First-principles data

DFT (r2SCAN) gives CaCu2Si2 (I4/mmm) a DOS near EF (about ±0.2 eV) of 0.291 states/eV per atom, a ħω_p (directional average) of 5.941 eV, a Drude plasma frequency for light polarized in the basal plane of 5.590 eV, an intraband plasma frequency ωp (E ∥ c) of 6.588 eV, an orientation-averaged ρλ product of 12.23 10⁻¹⁶ Ω m² and a (ρλ)_ab of 13.86 10⁻¹⁶ Ω m². DFT-PBE predicts that Ti₂HfCN₂ (P-3m1) has a DOS near EF (about ±0.2 eV) of 0.322 states/eV per atom. DFT-PBEsol predicts that GaCo₂Nb (P4/mmm) has a DOS near EF (about ±0.2 eV) of 0.709 states/eV per atom, an average electron speed at the Fermi level of 3.907 10⁵ m/s, a GH of 90.73 GPa, a Young's modulus (Voigt–Reuss–Hill average) of 238.8 GPa, a stiffness matrix element C11 of 319.2 GPa and a stiffness matrix element C12 of 156.1 GPa. DFT-PBEsol predicts that AlB2-type TiB₂ (uniaxially strained by -2.4% along [1-100]) has a DOS near EF (about ±0.2 eV) of 0.122 states/eV per atom, a ħω_p (directional average) of 3.715 eV, an orientation-averaged ρλ product of 22.97 10⁻¹⁶ Ω m², a strain energy Es of 10.21 meV atom⁻¹ and a tension-positive uniaxial stress of -16.50 GPa. DFT (r2SCAN) predicts that hcp Zn (P6₃/mmc) (remark: doubtful) has a DOS near EF (about ±0.2 eV) of 0.173 states/eV per atom. DFT-PBE gives rock-salt HfC a DOS near EF (about ±0.2 eV) of 0.141 states/eV per atom. DFT-PBEsol predicts that B2 CaCd (Pm-3m) has a DOS near EF (about ±0.2 eV) of 0.690 states/eV per atom, a GH of 21.29 GPa, a Young's modulus (Voigt–Reuss–Hill average) of 53.29 GPa, a stiffness matrix element C11 of 50.98 GPa, a stiffness matrix element C12 of 28.18 GPa and a stiffness matrix element C44 of 32.30 GPa. WC gives ordered W₀.₅Mo₀.₅Ge₂ (P4/mmm) a DOS near EF (about ±0.2 eV) of 0.269 states/eV per atom. WC gives delta-TiH₂ (Fm-3m) a DOS near EF (about ±0.2 eV) of 0.565 states/eV per atom and an average electron speed at the Fermi level of 1.940 10⁵ m/s. DFT-PBE predicts that WNbCN (P3m1) has a DOS near EF (about ±0.2 eV) of 0.136 states/eV per atom. rSCAN gives GaCu₂Ta (Fm-3m) (remark: doubtful) a DOS near EF (about ±0.2 eV) of 0.404 states/eV per atom. PBE+D3 gives Au (under 2 GPa pressure) a DOS near EF (about ±0.2 eV) of 0.281 states/eV per atom, an average electron speed at the Fermi level of 13.48 10⁵ m/s, a ħω_p (directional average) of 8.995 eV and an orientation-averaged ρλ product of 8.340 10⁻¹⁶ Ω m². Experiment gives Au (Fm-3m) at ambient pressure a plasma energy of 8.7 eV.